Calculated properties

Compound  Space group  System  Method  Remark  Result
MgLuNi4  F-43m  -  HSE06 hybrid DFT  -  near-Fermi-level density of states (DOS, window half-width ≈ 0.2 eV) 0.373 states/eV per atom
tetragonal molybdenum boride MoB  I4<sub>1</sub>/amd  uniaxially strained by +3% along [001], zero transverse strain  r2SCAN meta-GGA  -  near-Fermi-level density of states (DOS, window half-width ≈ 0.2 eV) 0.334 states/eV per atom; energy relative to the unstrained structure 15.49 meV per atom; uniaxial stress (tension positive) 15.37 GPa
hexagonal iron palladium sulfide FePdS<sub>2</sub>  P-6m2  -  r2SCAN meta-GGA  -  near-Fermi-level density of states (DOS, window half-width ≈ 0.2 eV) 0.550 states/eV per atom; avg. Fermi velocity v<sub>F</sub> 3.860 10⁵ m/s; spin polarization around the Fermi energy 29.29 %; maximum site-projected spin moment 2.590 μB
orthorhombic Zr<sub>3</sub>Ga<sub>3</sub>Al<sub>2</sub> intermetallic  Pmmm  biaxial ε<sub>∥</sub> = +0.75%, (100) plane  r²SCAN-L  -  near-Fermi-level density of states (DOS, window half-width ≈ 0.2 eV) 0.487 states/eV per atom; energy relative to the unstrained structure 0.571 meV per atom; average in-plane stress (tensile positive) 1.279 GPa
BaSnBi2  Cmcm  +1% biaxial strain in the (100) plane  DFT (PBEsol)  -  near-Fermi-level density of states (DOS, window half-width ≈ 0.2 eV) 0.455 states/eV per atom; energy relative to the unstrained structure 0.831 meV per atom; average in-plane stress (tensile positive) 0.480 GPa
rhombohedral Ga<sub>4</sub>AlN<sub>2</sub>As<sub>3</sub>  R3m  uniaxial strain ε = +1% along [1-100]  DFT (PBEsol)  -  near-Fermi-level density of states (DOS, window half-width ≈ 0.2 eV) 0.071 states/eV per atom; energy relative to the unstrained structure 0.529 meV per atom; uniaxial stress (tension positive) 0.941 GPa
tetragonal gold gallium telluride Au<sub>3</sub>GaTe<sub>4</sub>  I-42m  -  r2SCAN meta-GGA  -  near-Fermi-level density of states (DOS, window half-width ≈ 0.2 eV) 0.539 states/eV per atom; G<sub>VRH</sub> 11.80 GPa; Young's modulus (Voigt–Reuss–Hill average) 33.19 GPa; elastic stiffness constant C<sub>11</sub> 65.43 GPa; elastic stiffness constant C<sub>12</sub> 55.93 GPa; elastic stiffness constant C<sub>13</sub> 53.98 GPa
rhombohedral copper indium tin oxide CuInSn<sub>2</sub>O<sub>6</sub>  R3  -  MS2  doubtful: the average over energy may be far from the value at the Fermi level itself, and can even change the other way  near-Fermi-level density of states (DOS, window half-width ≈ 0.2 eV) 0.744 states/eV per atom
trigonal AgScPt<sub>2</sub>Ga<sub>2</sub> intermetallic  P-3m1  -  HSEsol  -  near-Fermi-level density of states (DOS, window half-width ≈ 0.2 eV) 0.283 states/eV per atom
W2Au  C2/m  -  HSE06 hybrid DFT  -  near-Fermi-level density of states (DOS, window half-width ≈ 0.2 eV) 0.530 states/eV per atom
monoclinic NbW<sub>2</sub>S<sub>5</sub>Te  Cm  (010) biaxial strain, ε<sub>∥</sub> = -1.5%, ε<sub>⊥</sub> = 0  vdW-DF  -  near-Fermi-level density of states (DOS, window half-width ≈ 0.2 eV) 0.373 states/eV per atom
Co3Rh5  P4/mmm  on the lattice of Co3Pd5  HSE06 hybrid DFT  -  near-Fermi-level density of states (DOS, window half-width ≈ 0.2 eV) 0.539 states/eV per atom; spin polarization around the Fermi energy -49.78 %; maximum site-projected spin moment 2.319 μB
trigonal Gd<sub>2</sub>Pd<sub>6</sub>In intermetallic  P-3m1  uniaxial strain ε = +1.5% along [0001]  HSE06 hybrid DFT  doubtful  near-Fermi-level density of states (DOS, window half-width ≈ 0.2 eV) 0.278 states/eV per atom
tetragonal Ni<sub>4</sub>Cd<sub>3</sub>Al intermetallic  I4/mmm  -  DFT-LDA  -  near-Fermi-level density of states (DOS, window half-width ≈ 0.2 eV) 0.577 states/eV per atom
tetragonal Cr<sub>4</sub>Al<sub>3</sub> intermetallic  I4/mmm  biaxial ε<sub>∥</sub> = +1.6%, (001) plane  SCAN  -  near-Fermi-level density of states (DOS, window half-width ≈ 0.2 eV) 0.780 states/eV per atom; maximum site-projected spin moment 0.009 μB
nickeline (NiAs)  P6<sub>3</sub>/mmc  biaxial ε<sub>∥</sub> = +1.5%, (0001) plane  DFT (PBEsol)  -  near-Fermi-level density of states (DOS, window half-width ≈ 0.2 eV) 0.612 states/eV per atom; avg. Fermi velocity v<sub>F</sub> 5.221 10⁵ m/s; energy relative to the unstrained structure 4.481 meV per atom; average in-plane stress (tensile positive) 3.448 GPa